We ran LDA on Ti4Nb3Pt2 (P-3m1, #164) (remark: doubtful: it includes the strain energy of another functional's geometry) and found that its formation energy from the elements is -0.52 eV/atom.
We ran PBEsol on HoFe2B2 (I4/mmm) and found that its density of states N(E) averaged over approximately EF ± 0.2 eV is 1.687 states/eV per atom, its electron spin polarization in an energy window around EF is -77.18 % and its maximum site-projected spin moment is 3.727 Bohr magnetons.
When AgCuAu2Sn2 (010) (Cmme, #67) (13.3 Å thick) is calculated with r2SCAN, the mean nearest-neighbour (NN) spacing is 2.747 Å, the film thickness measured between the outermost atomic centers is 10.97 Å and the shortest nearest-neighbor distance is 2.683 Å.
We ran PBEsol+DMFT on La2RuIrP2O2 (P-4m2, #115) and found that its maximum dynamically screened moment of a d shell in the paramagnetic state is 0.033 Bohr magnetons and its largest instantaneous d-electron local moment is 1.443 Bohr magnetons.
When the (10-10) surface of YScPd (P-62m) (6.1 Å film) is calculated with r2SCAN, the mean nearest-neighbour (NN) spacing is 2.749 Å, the film thickness measured between the outermost atomic centers is 4.794 Å and the shortest nearest-neighbor distance is 2.567 Å.
When FeCo3 (11-20) (R-3m, #166) (6.2 Å thick) is calculated with HSE06, the total magnetic moment per atom is 2.25 μB/atom.
When the neutral copper interstitial (Cu_i) in TaW3S7Se (Pm, #6) (24-atom supercell, referenced to the pure elements) is calculated with rev-vdW-DF2 (remark: doubtful: it includes the strain energy of another functional's geometry), the formation enthalpy is 0.08 eV.
We ran r2SCAN on a thin (110)-oriented layer of ScZrPtPd (thickness ≈ 9 Å, Cu substituted for the outermost Pd) and found that its E_vac − EF is 3.57 eV.
When the (100) surface of PrCoGe (P4/nmm) (6.1 Å film) is calculated with PBEsol (remark: doubtful: the cells may be in different spin or electronic states, so their differences needn't come from the stated change), the total magnetic moment per atom is 0.68 μB/atom.
When neutral antisite ruthenium on the tantalum sublattice (Ru_Ta) in TaRu2Fe (Fm-3m, #225) (calculated in a cell of 32 atoms) is calculated with r2SCAN, the density of states N(E) averaged over approximately EF ± 0.4 eV is 0.507 states/eV per atom, the electron spin polarization in an energy window around EF is -26.38 %, the total spin magnetic moment of the cell is 39.35 Bohr magnetons and the maximum site-projected spin moment is 3.427 Bohr magnetons.
We ran r²SCAN+SOC on the neutral carbon interstitial (C_i) in Ba2SrIn (P4mm, #99) (32-atom supercell, referenced to the pure elements) (remark: doubtful: it includes the strain energy of another functional's geometry) and found that its formation enthalpy is 0.77 eV.
We ran r2SCAN on a zirconium atom occupying a manganese lattice site (Zr_Mn) in MnGaGe (P4/nmm, #129) (substituted fraction x = 1/8) and found that its density of states N(E) averaged over approximately EF ± 0.4 eV is 0.453 states/eV per atom, its electron spin polarization in an energy window around EF is -15.87 %, its total spin magnetic moment of the cell is 21.85 Bohr magnetons and its maximum site-projected spin moment is 3.409 Bohr magnetons.
When CdSiPAs (010) (Cc, #9) (8.1 Å thick) is calculated with HISS, the IP is 5.81 eV.
We ran TM on a nitrogen atom occupying an oxygen lattice site (N_O) in iridium oxide (IrO2) (Pa-3, #205) (substituted fraction x = 1/16) (remark: doubtful: it includes the strain energy of another functional's geometry) and found that its substitutional energy is 1.89 eV.
We ran PET-MAD-S 1.6 (machine-learned potential) on the (100) surface of NaMg2AlS4 (I-42m) (6.0 Å film) and found that its surface energy γ is 0.79 J m⁻².
When a thin (100)-oriented layer of CaZn2Al2 (ca. 8 Å thick) is calculated with LDA (remark: doubtful), the density of states N(E) averaged over approximately EF ± 0.2 eV is 0.457 states/eV per atom.
When LaPd2Sn2 (C2/m, #12) is calculated with PET-OMat-S (machine-learned potential), the lowest zone-center optical phonon frequency (negative if imaginary) is 16.21 cm-1.
We ran PBEsol+DMFT on a neutral gold-site vacancy (V_Au) in Ni3AuO (Pm-3m, #221) (calculated in a cell of 35 atoms) and found that its maximum dynamically screened moment of a d shell in the paramagnetic state is 0.374 Bohr magnetons and its largest instantaneous d-electron local moment is 1.044 Bohr magnetons.
When ZrRuIrAl (110) (F-43m, #216) (8.8 Å thick) is calculated with PBEsol, the E_vac − EF is 4.35 eV.
We ran SCAN0 on neutral antisite platinum on the sulfur sublattice (Pt_S) (site 3 of 3) in ordered PtS0.75SeTe0.25 (Cm, #8) (calculated in a cell of 24 atoms) and found that its calculated largest energy gap near the Fermi level is 1.157 eV and its calculated gap between the highest occupied and lowest unoccupied levels is 1.157 eV.
We ran PBEsol on Co3Pt5 (P4/mmm) and found that its density of states N(E) averaged over approximately EF ± 0.4 eV is 1.081 states/eV per atom, its electron spin polarization in an energy window around EF is -44.51 % and its maximum site-projected spin moment is 1.984 Bohr magnetons.
We ran r2SCAN on Zr substituting for Ca (10-fold site) in Ca3SiO (Imma) (1 in 18) (remark: doubtful: the moment doesn't fit the electron count, so bands are partly filled on this k-mesh) and found that its total spin magnetic moment of the cell is 1.109 Bohr magnetons and its maximum site-projected spin moment is 0.434 Bohr magnetons.
When Ga substituting for In in ScInMn2O6 (R3) (1 in 4) is calculated with r²SCAN+rVV10, the calculated largest energy gap near the Fermi level is 0.840 eV and the calculated gap between the highest occupied and lowest unoccupied levels is 0.252 eV.
When Mg3Zn3S5Se (010) (Cm, #8) (17.7 Å thick) is calculated with MS2, the calculated energy band gap is 3.05 eV.
When PbRu2TiO6 (R3) is calculated with WC (remark: doubtful: the smearing may have much effect on the result), the density of states N(E) averaged over approximately EF ± 0.4 eV is 0.648 states/eV per atom, the electron spin polarization in an energy window around EF is -20.78 % and the maximum site-projected spin moment is 0.528 Bohr magnetons.
We ran r2SCAN on Ba2Pd6SiP (R-3m, #166) and found that its cell parameter a is 6.567 Å and its lattice parameter c is 16.52 Å.
When a lithium atom occupying a palladium lattice site (Li_Pd) (next to 7 Mg, 6 Pd and 1 Sn) in Mg5Pd6Sn (P2/m, #10) (substituted fraction x = 1/12) is calculated with optB86b-vdW (remark: doubtful: it includes the strain energy of another functional's geometry), the substitutional energy is 0.90 eV.
We ran HSE06 on a lead atom occupying a niobium lattice site (Pb_Nb) in Nb3Al2C (P4132, #213) (substituted fraction x = 1/24) and found that its calculated gap between the highest occupied and lowest unoccupied levels is 0.000 eV.
When neutral antisite silver on the cadmium sublattice (Ag_Cd) in KAgCdS2 (P2/c, #13) (calculated in a cell of 30 atoms) is calculated with r2SCAN, the total spin magnetic moment of the cell is 1 Bohr magnetons and the maximum site-projected spin moment is 0.196 Bohr magnetons.
When the (110) surface of Heusler ScCu2Ga (Fm-3m) (6.5 Å film) is calculated with HISS, the density of states N(E) averaged over approximately EF ± 0.2 eV is 0.317 states/eV per atom.
When FrRb4H5 (100) (Immm, #71) (8.5 Å thick) is calculated with r2SCAN, the surface energy γ is 0.25 J m⁻².
When a neutral silver-site vacancy (V_Ag) in Rb2AgBr3 (Pnma, #62) (calculated in a cell of 48 atoms) is calculated with r2SCAN (remark: doubtful), the total spin magnetic moment of the cell is 1 Bohr magnetons.